Calculated properties

compound, case, functional, remark, result
reaction Mo((CH3)3CN)2Cl2* → Mo(CH3C(CH2)(CH3)N)((CH3)3CN)Cl2* + H* on Mo(110), -, rev-vdW-DF2, it probably has a faster way to split, C-H distance in the transition state (breaking bond) 1.44 Å; magnitude of the transition state's imaginary frequency (rigid slab) 1137 cm-1; net Bader charge on the adsorbate in the transition state -2.10 e; zero-point correction to the forward barrier -0.19 eV
polar orthorhombic Hf0.5Zr0.5O2 with Ce substituting for 6.25% of the cations, "(111) film, +2% biaxial strain, Hf15Zr15Ce2O64 SQS cell, single domain, axis 1 = long axis, axis 3 ∥ P (fluorite reference)", PBEsol, not checked against measurements, "piezoelectric constant d33,f of a clamped film (along its normal) -1.40 pm/V"